DFT results

KRbSeBr6 in #119 | PBEsol+D3(BJ) (remark: doubtful: it includes the strain energy of another functional's geometry) | energy of mixing from K2SeBr6 and Rb2SeBr6 in the Fm-3m structure: 0.356 meV/atom